Computed values

Task: estimate the DFT-LDA result for a sheet of GeSSe in Pmm2 (2 layers) (remark: doubtful: the smearing may have much effect on the result).
Answer: conduction band minimum below the vacuum level 4.41 eV